First-principles data

- W2TiMoSi4 [Pmm2], Nb substituting for W (site 3 of 4), 1 in 8: HSEsol electronic density of states near the Fermi level (within about 0.4 eV) 0.331 states/eV per atom
- BaPbRhGe2 [Fmm2]: DFT-HSE06 electronic density of states near the Fermi level (within about 0.4 eV) 0.339 states/eV per atom
- TaWMo14 [P4/mmm], Nb substituting for Mo (site 3 of 5), 1 in 28: DFT-HSE06 electronic density of states near the Fermi level (within about 0.4 eV) 0.397 states/eV per atom
- Zr<sub>8</sub>ZnN<sub>4</sub> [No. 2], neutral V<sub>Zr</sub> (site 1 of 2), 26 atoms per supercell: DFT-PBEsol (remark: doubtful: it relaxed to a cell whose proportions differ from the given one's by over 8%) electronic density of states near the Fermi level (within about 0.4 eV) 0.639 states/eV per atom